DFT results

Compound  Case  Theory  Remark  Result
a-InGaZnO (In:Ga:Zn = 10:1:1)  In atom (with a share of the trapped electrons; neighbours O at 2.04, 2.17, 2.27, 2.39 and 2.56 Å; nearest metal Ga at 2.90 Å; 1.94 Å from the defect) at an O vacancy (charge 0; the missing O was bonded to 3 In and 1 Ga; nearest metals Ga at 1.7 Å, In at 1.9 Å, In at 2.4 Å, In at 2.9 Å and In at 3.5 Å)  LAK ΔSCF on r²SCAN geometries  not checked against measurements; a learned potential made the glass  In 3d BE shift vs. mean In BE of the defect-free film -0.25 eV
amorphous HfO2 film on amorphous InGaZn4O7  added In atom (bonded to 5 O at 2.02 to 2.22 Å; 0.6 Å into the amorphous HfO2 from the interface) at In on Hf's site (charge +1; 0.6 Å into the amorphous HfO2 from the interface) in a stack  HSE06 ΔSCF  atoms' shifts narrowly missed their lab check; one small model of the interface; includes a wider rearrangement of the stack; includes this model's interface dipole  ΔE_B(In 3d) referenced to the average line position inside the a-InGaZn4O7 layer without the defect -0.23 eV
amorphous InGaZnO4  In atom (neighbours O at 2.06, 2.07, 2.16 and 2.21 Å; H at 1.84 Å; nearest metal In at 3.24 Å; 1.84 Å from the defect) at an O vacancy holding two H (charge 0; as one H on metal and a hydroxyl; the missing O was bonded to 3 In; nearest metals In at 2.0 Å, In at 2.2 Å, In at 2.3 Å, Zn at 3.0 Å and In at 3.2 Å)  HSE06 ΔSCF on r²SCAN geometries  not checked against measurements; a learned potential made the glass; includes a lasting rearrangement of the glass  In 3d BE shift vs. mean In BE of the defect-free film -0.02 eV
amorphous In-Ga mixed oxide with a molar In-to-Ga ratio of 2:1  In atom (with a share of the trapped electrons; neighbours O at 2.05, 2.13, 2.14 and 2.35 Å; nearest metal Ga at 3.27 Å; 1.92 Å from the defect) at an O vacancy (charge 0; the missing O was bonded to 2 In and 1 Ga; nearest metals In at 1.9 Å, In at 2.1 Å, Ga at 2.2 Å, In at 3.6 Å and In at 3.6 Å)  r²SCAN ΔSCF  not checked against measurements; a learned potential made the glass; it may ionize in a larger cell  In 3d BE shift vs. mean In BE of the defect-free film -0.84 eV